Computed values

hexagonal zinc(II) selenide (P63mc), keeping the ZnS lattice; r²SCAN; average electron effective mass: 0.15 m_e; vs expt.: unstrained ZnSe (F-43m): electron mass = 0.16 m_e (zone-centre band edge, estimated for 0 K)
Ga4AlP5 (R3m), -2.25% biaxial strain in the (0001) plane, other dimensions held; DFT-LDA; average electron effective mass: 0.36 m_e
Sn2ZrTiO6 (Pmm2), +2% uniaxial strain along [001]; GGA-PBE; average electron effective mass: 0.34 m_e
tetragonal SnAl2BaO6 (I-42m); GGA-PBEsol; average electron effective mass: 0.25 m_e
elpasolite InKRb2F6; AM05; average electron effective mass: 0.57 m_e
orthorhombic ZrHfSi2O8 (C222), keeping the HfZrTi2O8 lattice; GGA-PBEsol (remark: doubtful); average electron effective mass: 1.32 m_e
orthorhombic TaScLa2O7 (Cmmm), keeping the La2LuTaO7 lattice; GGA-PBE; average electron effective mass: 1.87 m_e
tetragonal Hf2SrBaO6 (P4/mmm); GGA-PBE; average electron effective mass: 0.48 m_e
tetragonal hafnium dioxide (P42/nmc); GGA-PBEsol; average electron effective mass: 0.84 m_e
triclinic AlSc2YN4 (P1), ordered P1 structure with 58% unlike-atom pairs; GGA-PBE; average electron effective mass: 0.28 m_e
orthorhombic BiTlCl4 (Cmmm); GLLB-SC; average electron effective mass: 0.62 m_e
monoclinic Ge2ZrTiO8 (P2), biaxial ε_∥ = +1.5%, (001) plane; r²SCAN; average electron effective mass: 2.05 m_e
trigonal ordered Cd0.5Zn0.5Te (P3m1), -2% uniaxial strain parallel to [11-20]; r²SCAN; average electron effective mass: 0.10 m_e
tetragonal ordered AlP0.6As0.4 (I-4m2); PBEsol+D3(BJ) (remark: doubtful); average electron effective mass: 0.32 m_e
tetragonal ordered Mg0.6Cd0.4O (I4/mmm), biaxial ε_∥ = -1.2%, (100) plane; GGA-PBE; average electron effective mass: 0.24 m_e
rhombohedral Li2GeMoO6 (R-3), under 6 GPa pressure; rSCAN (remark: doubtful); average electron effective mass: 1.57 m_e